Crystal	Symmetry	Case	Method	Remark	Result
WGeSi	Cmcm	(010)-plane biaxial strain: +2%, cell clamped out of plane	DFT (r2SCAN)	doubtful	mean density of states in a window of roughly ±0.2 eV centred on EF 0.112 states/eV per atom
Mg8S4Te3Se	P3m1	-	PET-OMat-S (machine-learned potential)	without LO-TO splitting	highest Γ-point phonon frequency 331 cm^-1
RhCu3	Cmme	cell parameters taken from CoCu3	vdW-DF	-	mean density of states in a window of roughly ±0.2 eV centred on EF 0.744 states/eV per atom
SnWO5	Pmn21	-3.6% [001] uniaxial strain	PET-OMat-S (machine-learned potential)	-	average volume per atom 14.3 Å³ per atom